CaBa3O4 (space group Cmmm) by revM11 -> computed minimum direct band gap 8.401 eV
Li3BiO4 (space group I-43m) by GW (G₀W₀@r2SCAN) -> computed minimum direct band gap 3.450 eV
Cr2AgScO8 (space group I-4m2), pressure: 4 GPa by HSE -> computed minimum direct band gap 1.784 eV, hole effective mass m_h* harmonically averaged over directions 2.152 mₑ
AlInCu2S2Se2 (space group P1), pressure: 4.5 GPa by SCAN0 -> computed minimum direct band gap 2.858 eV
Mg6GeO8 (space group Fm-3m), +1.6% biaxial strain in the (001) plane by HSE -> computed minimum direct band gap 6.052 eV, energy difference ΔE with respect to the unstrained lattice 4.250 meV per atom, mean biaxial stress (tension positive) 4.417 GPa
C5H7N3O3 (space group P21/c) by DD-RSH-CAM -> computed minimum direct band gap 5.232 eV
Ta2InScO8 (space group P2) by HSE -> computed minimum direct band gap 5.408 eV
MgGaF5 (space group C2/c) by GLLB-SC -> computed minimum direct band gap 9.674 eV
Mo2SSe3 (space group P3m1), -3% biaxial strain in the (0001) plane by rev-vdW-DF2 -> computed minimum direct band gap 1.459 eV
In2YRbBr6 (space group R3), (10-10)-plane biaxial strain: +1.6% by revPBE0 -> computed minimum direct band gap 4.960 eV
C6H10O3 (space group P32), pressure: 6 GPa by DD-r2SCANH -> computed minimum direct band gap 8.223 eV
NbCaNO2 (space group I4/mcm) by DFT-LDA -> computed minimum direct band gap 0.660 eV
MgCaC2N4 (space group R-3m) by evGW0@r2SCAN -> computed minimum direct band gap 6.030 eV
Ag2SiSe3 (space group Cc), on the lattice of Ag2SiS3 by B1WC -> computed minimum direct band gap 2.180 eV
Ge4H11NO2Te (space group Pmn21) by HSE06+D3(BJ) -> computed minimum direct band gap 3.755 eV, hole effective mass m_h* harmonically averaged over directions 2.198 mₑ
TiZr3O8 (space group P-43m), pressure: 2.5 GPa by DD-r2SCANH -> computed minimum direct band gap 5.611 eV
HfZrO4 (space group P-4m2), -1.2% biaxial strain in the (001) plane by HSE06@PBE -> computed minimum direct band gap 6.493 eV
V3CuO8 (space group C2/m), (010)-plane biaxial strain: -0.5% by HSE (remark: doubtful) -> computed minimum direct band gap 2.669 eV, maximum atom-resolved spin moment 0.967 μB
6H-ZnS by GGA-PBEsol -> computed minimum direct band gap 2.110 eV; vs expt.: band gap 3.84 eV (6H)
InLaS2 (space group R-3m) by evGW0@r2SCAN -> computed minimum direct band gap 2.990 eV
InSc6AlN8 (space group C2/m) by PBE0 -> computed minimum direct band gap 2.369 eV
ZrSn2HfSe8 (space group P3m1) by r2SCAN0 -> computed minimum direct band gap 2.563 eV
In2HgO4 (space group Fd-3m) by HSEsol -> computed minimum direct band gap 1.601 eV
SnAgScS4 (space group Imma) by HSE -> computed minimum direct band gap 0.967 eV